Ga4PAs2Sb (space group R3m), +2% biaxial strain in the (0001) plane; PET-OMAD-S (machine-learned potential); volume: 24.1 Å³/atom